Computed values

HISS run on N dangling bond (backed by two Si) near the interface of SiO2 on Si3N4 (model 2), at a depth of 5.1 Å in amorphous Si₃N₄ from interface 1 (remark: one site in one model; the glass itself may hold the carrier; the same calculation in HSE06 missed its lab check) finished: Fermi level above the amorphous Si₃N₄ VBM at which charge states +1 and 0 have equal formation energy = 0.63 eV